Crystal & Space group & Case & Theory & Remark & Result & experiment \\
\hline
Y4Pd3Cu & Pmm2 & Sc atom occupying an Y lattice site (Sc_{Y}) (next to 7 Pd), on 1 of 16 sublattice sites & HSE & - & D(E) averaged from about 0.4 eV below to about 0.4 eV above E_F 0.545 states/eV per atom & - \\
manganese aluminum & P4/mmm & - & BEEF-vdW & - & D(E) averaged from about 0.4 eV below to about 0.4 eV above E_F 0.580 states/eV per atom; spin polarisation of the electronic states near the Fermi level -41.78 %; max. atomic spin moment m_s 2.295 μB & MnAl (τ, P4/mmm): ordered moment 1.94 μB (for Mn) \\
CoPtPdCu & P4mm & Fe atom occupying a Co lattice site (Fe_{Co}), on 1 of 8 sublattice sites & SOGGA11 & - & D(E) averaged from about 0.4 eV below to about 0.4 eV above E_F 0.930 states/eV per atom; spin polarisation of the electronic states near the Fermi level -46.18 %; net spin magnetisation per cell 20.92 μB; max. atomic spin moment m_s 3.031 μB & - \\
EuCuSb & P6_3/mmc & - & WC & doubtful: the average over energy may be far from the value at the Fermi level itself, and can even change the other way & D(E) averaged from about 0.4 eV below to about 0.4 eV above E_F 2.109 states/eV per atom; spin polarisation of the electronic states near the Fermi level 95.87 % & - \\